RaAg2SnS4 (space group I222) was studied in r²SCAN, where its electronic contribution to the dielectric constant from r2SCAN equals 5.69.
A (131) slab of Ba2PtAu2 (space group Cmce) was studied in r²SCAN (remark: perhaps lowered by a distortion), where its γ_surf equals 0.52 J/m^2.